Simulation summary

| Formula | System | Functional | Remark | W 4f7/2 core-level binding energy relative to EF (calibrated against one experimental peak) [eV] | Binding energy offset of the tungsten 4f7/2 photoemission peak from the substrate's own peak [eV] | W 4f7/2 core-level shift excluding final-state screening, relative to the same line of the substrate [eV] | W 4f7/2 XPS shift due to final-state effects, measured from the substrate's own peak [eV] |
|---|---|---|---|---|---|---|---|
| bare W(110) | surface W atom (bonded to 10 W, and to Cl and Si of the adsorbate; 0.1 Å above the adsorbate-free surface's top heavy atom; one of 2 alike) beside the adsorbed product of the step SiCl4 → SiCl3* + Cl*, coverage 0.88 per nm² | r²SCAN ΔSCF on r²SCAN+rVV10 geometries | its lab check passed, but had no case like this; the product may have lower forms | 31.31 | -0.08 | 0.08 | -0.16 |